DFT results

When IrGaSi [Aea2] (temperature: 900, bands: hse06, carriers: electrons, doping: 19) is calculated with perturbation theory (r²SCAN), the electronic permittivity, as AMSET was given it is 20.3.
When Pd4CuO5 [Ama2] is calculated with r²SCAN+U, the largest atomic moment is 0.62 μB, the magnetisation is 0.00 T and the lead of parallel spins over the best other order is -6 meV per magnetic atom.
We ran r2SCAN on the (211) PbPdTi surface [F-43m] (remark: may be polar) and found that its surface energy is 1.43 J/m2.
When Li2BaGeSe4 [I-42m] (temperature: 300, bands: hse06, carriers: holes, doping: 19) is calculated with AMSET (r²SCAN's bands fitted to HSE06's, with spin-orbit coupling), the Seebeck coefficient with 10¹⁹ holes per cm³ at 300 K by AMSET is 257 μV/K, the peak power factor with holes at 300 K by AMSET is 5.4 μW/(cm K²), the peak power factor with holes at 300 K by AMSET along the best axis is 6.3 μW/(cm K²), the ratio of the best axis's peak power factor with holes at 300 K by AMSET to the worst axis's at that doping is 1.8 and the peak figure of merit with holes at 300 K for an assumed lattice is 0.14.
We ran r2SCAN on CsInSb2As2 [C2] and found that its density is 4.78 g/cm³, its energy above competing phases is 18 meV/atom and its cohesive energy is 2.69 eV/atom.
When MoSc3O6 [R-3] is calculated with Boltzmann equation in r²SCAN+U, the share of the lattice thermal conductivity that is tunnelling between modes at 300 K by the Boltzmann equation in r2SCAN+U is 4.61 % and the mean width of the phonons, as a share of their frequency, at 300 K by the Boltzmann equation in r2SCAN+U is 1.19 %.
When Ni2NbZr3 [Fd-3m] (spin-orbit: if heavy) is calculated with r²SCAN with the coupling to phonons, the Sommerfeld coefficient γ in r2SCAN, with any correction for spin-orbit coupling is 39.58 mJ/(mol K²).
When the (120) AlPtNb4Ta2 surface [Pmmm] is calculated with r2SCAN, the work function is 4.16 eV.
We ran r²SCAN+U on NiMgP2O7 [P1] and found that its calculated band gap is 3.74 eV.
When Sn2Li2S3 [R-3m] is calculated with HSE06, the calculated band gap is 0.94 eV.
When YScTe2Se2 [P21/c] is calculated with r2SCAN (remark: with spin-orbit coupling), the energy above competing phases is 81 meV/atom.
When tellurium dioxide [P212121] is calculated with HSE06, the calculated band gap is 4.26 eV. Experiment gives TeO2 (amorphous) an optical gap of 3.79 eV (bulk glass).